HSE06 run on interface-adjacent O vacancy for o-Hf₀.₅Zr₀.₅O₂(100) on a-Al₂O₃, 3-coordinated site (all Al) in amorphous Al₂O₃, 5.1 Å away from interface 1 (remark: one site in one model; a metastable level; a nearby site is lower; a lower state of another sort isn't counted; a lower structure may be missing; this method missed its lab check; includes rebonding) finished: vertical level above valence band of orthorhombic Hf0.5Zr0.5O2 (charge +1 to +2) = 3.01 eV, relaxation energy after the vertical transition (charge +1 to +2) = 1.59 eV, mass-weighted displacement ΔQ between the charge states (+2/+1) = 9.3 amu^½ Å